{"formula": "Ba2SrSb2", "sg": "P21/c", "xc": "r²SCAN+rVV10", "net spin moment [μB per atom]": 0.00}
{"formula": "HfOsSi", "sg": "#46", "case": "(1 0 1) facet", "xc": "r2SCAN meta-GGA", "γ_surf [J m-2]": 2.28}